Compound  Symmetry  System  Theory  Average volume per atom [A^3/atom]
strontium scandium zirconium oxide SrSc2ZrO6  P4/mmm  -  DFT-r2SCAN  12.6
YUO4  P4/mmm  +2.4% biaxial strain in the (001) plane  rVV10+U  13.7
Ta-Ag compound TaAg8  I4/mmm  at 6 GPa  EAM (force field)  16.8
niobium cobalt germanide NbCo3Ge2  P63/mmc  -  AM05  12.4